LiNi2AlO4 in I4/mmm, #139 by r2SCAN+U => formation energy -2.08 eV/atom
HgAs2O6 in P-31m, #162 by r2SCANh => calculated band gap 2.46 eV